When the reaction 1/2 F2(g) → F(surface) on initially bare CoSi2(111), ending in a Si-Co-Si trilayer, after adsorbing 12.8 F per nm² (1.10 nm^2 surface supercell) is calculated with RPBE//r²SCAN+rVV10 (remark: not checked against measurements; a rebuilt layer, which a real surface needn't reach), the average reaction energy from zero to this coverage is -3.73 eV and the average ΔE of reaction over the coverage range from 8.2 per nm² to the present coverage is -3.53 eV.
When 1/2[1-10](111) slip in aluminum arsenide (AlAs) [F-43m] (shuffle set, free-electron concentration of 2×10²⁰ cm⁻³) is calculated with PBEsol on r²SCAN geometries (remark: not checked against measurements), the unstable SFE with both in-plane and out-of-plane relaxation is 872 mJ/m².